Simulation summary

ordered Cd₀.₂Hg₀.₈Se [I-4] by r²SCAN -> ρ_calc 7.394 g/cm^3, average nearest-neighbor distance ⟨dNN⟩ 2.667 angstrom, a 9.761 angstrom, cell length c 6.173 angstrom, mean bond length between the Cd site and its 4 nearest neighbours 2.657 angstrom
zirconium niobium selenide (ZrNbSe₄) [I-4m2], uniaxial strain ε = -1% along [001] by r²SCAN -> average DOS within approximately ±0.2 eV of the Fermi level 0.468 states/eV per atom, Drude plasma energy ħω_p averaged over directions 2.592 eV, unscreened plasma energy in the basal plane 2.926 eV, direction-averaged resistivity scaling figure of merit (ρ0λ) 28.08 10⁻¹⁶ Ω m², in-plane ρ0 × λ (⊥ c) 22.43 10⁻¹⁶ Ω m², (ρλ)_c 56.60 10⁻¹⁶ Ω m²